Simulation summary

Formula  Space group  Case  Functional  Remark  Result
monoclinic hafnium dioxide  -  Os at the Hf position, total magnetic moment 0 μB for q = -2 and 1 μB for q = -3  DFT-HSE06  a lower electronic state was found; one charge is never the lowest (negative U); one vibration describes it poorly; the host also self-traps holes; from an extrapolated curve; such barriers missed their lab check, and real ones can be far lower  ΔEb for h⁺ capture (Marcus), initial charge state -3 0.53 eV
diamond cubic elemental silicon  Fd-3m  substitutional Ag, total magnetic moment 2 μB for q = +1 and 1 μB for q = 0  DFT-r2SCAN  the spin is unsure; the carrier changes its orbital on the way; such barriers missed their lab check, and real ones can be far lower  ΔEb for h⁺ capture (Marcus), initial charge state 0 0.09 eV
low quartz (silicon dioxide)  -  Pt at the Si position, total magnetic moment 1 μB for q = +1 and 2 μB for q = 0  DD-r²SCAN  the spin is unsure; such barriers missed their lab check, and real ones can be far lower  ΔEb for h⁺ capture (Marcus), initial charge state 0 0.32 eV
beta-trisilicon tetranitride  -  H interstitial defect, M_tot = 1 μ_B at q = 0, M_tot = 0 μ_B at q = -1, metastable state at q = -1  DD-r²SCAN  one charge is never the lowest (negative U); other motions may carry the capture; one vibration describes it poorly; such barriers missed their lab check, and real ones can be far lower  Eb (Marcus), electron capture, q = 0 0.31 eV